PBEsol (partly with r2SCAN force constants) + T-matrix and Boltzmann transport gives a substitutional C impurity at the O site (CO) in monoclinic Ga2O3 (threefold O site, two Ga_tet neighbors, charge -1, 1 unpaired spin, free-carrier scattering neglected, 1e20 cm⁻³ defects) (remark: the same calculation in r2SCAN missed its lab check on dopants that give free carriers; the defect's scattering is probably a little low; leaves out scattering by the defect's spin or reorientation) an average defect scattering rate of 1.5 THz phonons from the force-constant difference alone of 0.48 ns⁻¹, an average defect scattering rate of 2 THz phonons from the force-constant difference alone of 2.2 ns⁻¹, an average defect scattering rate of 3 THz phonons from the force-constant difference alone of 17 ns⁻¹, an average defect scattering rate of 4 THz phonons from the force-constant difference alone of 39 ns⁻¹ and an average defect scattering rate of 6 THz phonons from the force-constant difference alone of 37 ns⁻¹.
HSE06 (partly with r2SCAN force constants) + T-matrix and Boltzmann transport predicts that Pt on Al's site in wurtzite AlN (space group P63mc) (charge +1, 2 unpaired electrons, no free-carrier scattering, 1e20 defects/cm³) (remark: the same calculation in r2SCAN missed its lab check on dopants that give free carriers; the defect's scattering is probably a little low; leaves out scattering by the defect's spin or reorientation) has an average defect scattering rate of 2 THz phonons from the force-constant difference alone of 1.6 ns⁻¹, an average defect scattering rate of 3 THz phonons from the force-constant difference alone of 13 ns⁻¹, an average defect scattering rate of 4 THz phonons from the force-constant difference alone of 100 ns⁻¹, an average defect scattering rate of 6 THz phonons from the force-constant difference alone of 170 ns⁻¹, an average defect scattering rate of 8 THz phonons from the force-constant difference alone of 110 ns⁻¹ and an average defect scattering rate of 12 THz phonons from the force-constant difference alone of 92 ns⁻¹.